Calculated properties

We ran LDA on YBiV2O8 (I-4m2) and found that its energy relative to the composition-weighted average of BiVO<sub>4</sub> and YVO<sub>4</sub> in their I41/amd forms is 6.084 meV/atom.